- ordered In0.6Al0.4P (space group C2), (100)-oriented surface, 18.1 Å slab: PBEsol surface energy 1.41 J/m²